First-principles data

Q: What does DFT (r2SCAN) give for Ba<sub>3</sub>Pd<sub>3</sub>Sn (space group Cmcm)?
A: The V<sub>zz</sub>(Sn) is -7.28 ×10²¹ V/m² and the η of the EFG at Sn is 0.52.

Task: estimate the DFT (r2SCAN) result for MgAg<sub>2</sub>Zn<sub>2</sub> (space group P4/mbm).
Answer: V<sub>zz</sub>(Mg) 0.30 ×10²¹ V/m², η of the EFG at Mg 0.00, modulus of the magnesium nuclear quadrupole coupling e²Qq/h 1.43 MHz, highest NQR transition frequency for Mg 0.429 MHz, V<sub>zz</sub>(Ag) -4.05 ×10²¹ V/m² and η of the EFG at Ag 0.96

Q: What does r2SCAN+rVV10 give for YbSnI<sub>4</sub> (space group P2/m)?
A: The V<sub>zz</sub>(Sn) is 1.06 ×10²¹ V/m² and the η of the EFG at Sn is 0.57.

Task: estimate the r2SCAN+rVV10 result for C<sub>11</sub>H<sub>14</sub>BCoF<sub>4</sub> (space group Cc).
Answer: V<sub>zz</sub>(Co) 13.4 ×10²¹ V/m², η of the EFG at Co 0.55, modulus of the cobalt nuclear quadrupole coupling e²Qq/h 136 MHz, highest NQR transition frequency for Co 28.2 MHz, V<sub>zz</sub>(B) -0.084 ×10²¹ V/m² and η of the EFG at B 0.86

Q: What does r2SCAN+rVV10 give for Ca<sub>2</sub>Ge<sub>2</sub>Sb (space group P4/mbm)?
A: The V<sub>zz</sub>(Ca) is 1.97 ×10²¹ V/m², the η of the EFG at Ca is 0.79, the modulus of the calcium nuclear quadrupole coupling e²Qq/h is 1.94 MHz, the highest NQR transition frequency for Ca is 0.388 MHz, the V<sub>zz</sub>(Ge) is -10.7 ×10²¹ V/m² and the η of the EFG at Ge is 0.38.

Q: What does DFT (r2SCAN) give for the lithium calcium thallium nitride Li2Ca7TlN2 (space group #65)?
A: The V<sub>zz</sub>(Li) is 0.02 ×10²¹ V/m², the V<sub>zz</sub>(Tl) is -16.6 ×10²¹ V/m², the η of the EFG at Tl is 0.48, the V<sub>zz</sub>(N) is -0.65 ×10²¹ V/m², the η of the EFG at N is 0.36 and the modulus of the nitrogen nuclear quadrupole coupling e²Qq/h is 0.319 MHz.

Task: estimate the DFT (r2SCAN) result for Sc4PdCu2Al (space group R-3m).
Answer: V<sub>zz</sub>(Pd) 0.03 ×10²¹ V/m², V<sub>zz</sub>(Cu) 0.74 ×10²¹ V/m², η of the EFG at Cu 0.00, modulus of the copper nuclear quadrupole coupling e²Qq/h 3.91 MHz, highest NQR transition frequency for Cu 1.96 MHz and V<sub>zz</sub>(Al) -0.67 ×10²¹ V/m²

Q: What does DFT (r2SCAN) give for NbAl (space group P2<sub>1</sub>/m)?
A: The V<sub>zz</sub>(Nb) is -6.59 ×10²¹ V/m², the η of the EFG at Nb is 0.96, the modulus of the niobium nuclear quadrupole coupling e²Qq/h is 51.0 MHz, the highest NQR transition frequency for Nb is 7.84 MHz, the V<sub>zz</sub>(Al) is 1.56 ×10²¹ V/m² and the η of the EFG at Al is 0.96.

Task: estimate the DFT (r2SCAN) result for Y<sub>3</sub>In<sub>4</sub> (space group R-3).
Answer: V<sub>zz</sub>(Y) -2.55 ×10²¹ V/m² and η of the EFG at Y 0.88

Task: estimate the DFT (r2SCAN) result for HfZr5Ti2 (space group Immm).
Answer: V<sub>zz</sub>(Hf) -3.82 ×10²¹ V/m², η of the EFG at Hf 0.29, modulus of the hafnium nuclear quadrupole coupling e²Qq/h 312 MHz, highest NQR transition frequency for Hf 66.2 MHz, V<sub>zz</sub>(Ti) -1.14 ×10²¹ V/m² and η of the EFG at Ti 0.33

Task: estimate the DFT (r2SCAN) result for RuRh3 (space group P4/mmm).
Answer: V<sub>zz</sub>(Ru) -0.95 ×10²¹ V/m², η of the EFG at Ru 0.00, modulus of the ruthenium nuclear quadrupole coupling e²Qq/h 10.6 MHz and highest NQR transition frequency for Ru 3.18 MHz

Task: estimate the DFT (r2SCAN) result for CaPdAs2 (space group Cmcm).
Answer: V<sub>zz</sub>(Ca) 1.83 ×10²¹ V/m², η of the EFG at Ca 0.79, modulus of the calcium nuclear quadrupole coupling e²Qq/h 1.81 MHz, highest NQR transition frequency for Ca 0.361 MHz, V<sub>zz</sub>(As) 15.9 ×10²¹ V/m² and η of the EFG at As 0.41